| formula | symmetry | system | method | remark | result | experiment |
|---|---|---|---|---|---|---|
| selenium | P3$_{1}$21, trigonal | - | GGA-PBE | - | calculated widest gap near the Fermi level 0.424 eV; calculated gap between filled and empty levels 0.424 eV | band gap 1.8 eV (0 K) |
| Ga$_{4}$Al$_{3}$As$_{7}$ | Cm, monoclinic | neutral Al vacancy (site 1 of 3), 42-atom cell, from the pure elements | MACE-MPA-0 (machine-learned potential) | - | formation energy 3.3 eV | - |
| Nb$_{2}$Cd$_{3}$P$_{4}$ | P$\bar{4}$3m, cubic | - | WC | doubtful: it includes the strain energy of another functional's geometry | formation energy 0.0 eV per atom | - |
| Si$_{2}$GeN$_{4}$ | Imma, orthorhombic | - | GGA-PBEsol | - | volume 9 Å³ per atom | - |
| sodium metasilicate | Cm, monoclinic | neutral O vacancy (4-fold site), 36-atom cell, from the pure elements | GGA-PBEsol | doubtful: it relaxed to a cell whose proportions differ from the given one's by over 8% | formation energy 5.8 eV | - |
| Si2CGe | P3m1 | Bi substituting for Ge, 1 in 9 | GGA-PBE | - | density of states within about 0.4 eV of the Fermi level 0.274 states/eV per atom | - |
| rock-salt KCl | Fm-3m | S substituting for Cl, 1 in 16 | GGA-PBE | - | lattice constant a 6.392 Å; mean distance from the doped site to its 6 nearest neighbours 3.237 Å; change in volume per atom 0.498 % | - |
| ScInAlGaO$_{6}$ | R3, rhombohedral | - | LAK | - | calculated band gap 4.0 eV | - |
| InGaPSb | R3m | (11-20) surface, 8.5 Å film | PET-OMat-S (machine-learned potential) | - | surface energy 0.5 J/m² | - |
| tetragonal silver thiogallate | - | - | GGA-PBEsol | - | formation energy -0.5 eV per atom | formation enthalpy -302.8 kJ/mol, or -0.7846 eV/atom (298 K, EMF) |
| In$_{3}$AlAs$_{4}$(010) | Cm, monoclinic | 4.2 Å film | revTPSS | - | electron affinity 3.6 eV | - |
| cesium hexaiodostannate double perovskite(111) | - | 7.0 Å film | SevenNet-l3i5+D3(BJ) (machine-learned potential) | - | surface energy 0.1 J/m² | - |
| Cd$_{4}$TeSe$_{3}$ | Pm$\bar{3}$m, cubic | - | GGA-PBEsol | - | density 7.157 g/cm³; mean distance to the nearest neighbour 2.869 Å; lattice constant a 5.738 Å; mean distance from Te to its 6 nearest neighbours 2.869 Å; mean distance from Se to its 6 nearest neighbours 2.869 Å | - |
| CoCu2 | C2/m | (100) surface, 6.1 Å film | MACE-MPA-0 (machine-learned potential) | - | surface energy 1.8 J/m² | - |
| anti-K2NiF4-type Ca$_{4}$Bi$_{2}$O(100) | - | 4.7 Å film | GGA-PBEsol | - | ionization energy 3.3 eV | - |
| CrB-type strontium monosilicide(001) | - | 10.1 Å film | GGA-PBEsol | doubtful: it includes the strain energy of another functional's geometry | surface energy 0.8 J/m² | - |